## HfO₄Zr (space group Pc), Ga dopant on a Hf site next to a W dopant on a Hf site (GaHf–WHf), polar orthorhombic phase, Hf and Zr in alternate (001) planes, charge 0, spin 1/2, about C1 symmetry, nucleus: W with 7 O at 1.89 to 2.28 Å, part of the defect and with the most spin
r²SCAN on HSE06 geometries results
remark: transition-metal guests' couplings missed their lab check; the orbital term is left out, and may be large; the isotropic part lacks core polarization; in a test radical the isotropic part was over 25% off the all-electron value
axial hyperfine parameter b for ¹⁸³W (with A∥ = a + 2b): -30.9 MHz

## monoclinic HfO2 (space group P21/c), Si on Hf's site next to W on Hf's site, charge -2, spin 1, about C1 symmetry, nucleus: W with 6 O at 2.02 to 2.24 Å, part of the defect and with the most spin
r²SCAN on HSE06 geometries results
remark: transition-metal guests' couplings missed their lab check; may be spin-contaminated; the orbital term is left out, and may be large; the isotropic part lacks core polarization; in a test radical the isotropic part was over 25% off the all-electron value
axial hyperfine parameter b for ¹⁸³W (with A∥ = a + 2b): 2.12 MHz